Calculated properties

| Crystal | Space group | Case | Theory | Net spin moment of the cell [μB] | Largest spin moment on one atom [μB] |
|---|---|---|---|---|---|
| K6MnO4 | P63mc, #186 | V_{O}× (8-fold site), 44-atom cell | WC | 20 | 4.135 |